Formula & Symmetry & System & Theory & Remark & Result \\
\hline
anatase titania & - & vacancy–vacancy complex (V$_\text{Ti}$–V$_\text{O}$), charge -1, spin 1/2, about Cs symmetry & r2SCAN on HSE06 geometries & this charge is never the stable one & total spin population on the O atoms 1.07 electrons; total spin population on the Ti atoms -0.07 electrons \\
alpha-quartz silicon dioxide & P3$_{2}$21, no. 154 & Si monovacancy (V$_\text{Si}$), charge -3, spin 1/2, about C1 symmetry & r2SCAN on HSE06 geometries & HSE06, which gave the structure, may spread the hole too far & total spin population on the O atoms 0.99 electrons; total spin population on the Si atoms 0.01 electrons \\
monoclinic ZrO2 & P21/c & Sb on Zr's site, charge 0, spin 1/2, about C1 symmetry & PBEsol on HSE06 geometries & this charge is never the stable one & total spin population on the O atoms 0.62 electrons; total spin population on the Sb atoms 0.29 electrons; total spin population on the Zr atoms 0.09 electrons \\
cubic yttrium(III) oxide & - & vacancy–vacancy complex (V$_\text{O}$–V$_\text{O}$), charge +1, spin 1/2, about C2 symmetry & DD-PBE0 on HSE06 geometries & - & total spin population on the O atoms 0.17 electrons; total spin population on the Y atoms 0.83 electrons \\
wurtzite zinc(II) oxide & - & vacancy–vacancy complex (V$_\text{O}$–V$_\text{O}$), charge +1, spin 1/2, about C1 symmetry & PBEsol on HSE06 geometries & this charge is never the stable one & total spin population on the O atoms 0.37 electrons; total spin population on the Zn atoms 0.63 electrons \\
tetragonal SrTiO3 & I4/mcm & vacancy of O next to a vacancy of Ti, charge -1, spin 1/2, on the O site with 4 Sr and 2 Ti at a mean 2.49 Å, about C1 symmetry & PBEsol on HSE06 geometries & this charge is never the stable one; some of the distortion may be the host's own & total spin population on the O atoms 1.04 electrons; total spin population on the Sr atoms -0.01 electrons; total spin population on the Ti atoms -0.03 electrons \\